Simulation summary

HfZrMoSi2 (space group Cmmm, no. 65); WC (remark: doubtful: it includes the strain energy of another functional's geometry); ΔE_mix vs. P4/mbm Hf2MoSi2 and P4/mbm Zr2MoSi2: 0.006 meV atom⁻¹